1. monoclinic HfO2 in P21/c, vacancy of O next to interstitial H, charge -1, at a 4-fold site of O, C1 symmetry, atom: the defect's H, with 3 Hf and 3 O as neighbours: r2SCAN meta-GGA highest single-atom vibrational wavenumber with all other atoms frozen 1477 1/cm, Einstein-oscillator wavenumber ν̃_E for one atom vibrating along its second-stiffest axis in an otherwise rigid lattice 1112 1/cm, single-atom vibrational frequency in the softest direction with all other atoms frozen 764 1/cm
2. 4H-silicon carbide, nitrogen interstitial defect next to a nitrogen interstitial defect (N_i–N_i), 4H polytype, charge -2, Cs symmetry, atom: one of the defect's two N, with 1 C and 2 Si as neighbours: r2SCAN meta-GGA (remark: further local modes may be missing) highest single-atom vibrational wavenumber with all other atoms frozen 1091 1/cm, Einstein-oscillator wavenumber ν̃_E for one atom vibrating along its second-stiffest axis in an otherwise rigid lattice 788 1/cm, single-atom vibrational frequency in the softest direction with all other atoms frozen 317 1/cm
3. low quartz (silica), magnesium substitutional on silicon (Mg_Si), charge -2, C2 symmetry, atom: the defect's Mg, with 4 O as neighbours: HSE06 at r²SCAN's lattice highest single-atom vibrational wavenumber with all other atoms frozen 465 1/cm
4. diamond cubic Si in Fd-3m, Sb on Si's site next to interstitial N, charge +2, Cs symmetry, atom: the defect's N, with 3 Si as neighbours: r2SCAN meta-GGA highest single-atom vibrational wavenumber with all other atoms frozen 767 1/cm, Einstein-oscillator wavenumber ν̃_E for one atom vibrating along its second-stiffest axis in an otherwise rigid lattice 745 1/cm, single-atom vibrational frequency in the softest direction with all other atoms frozen 263 1/cm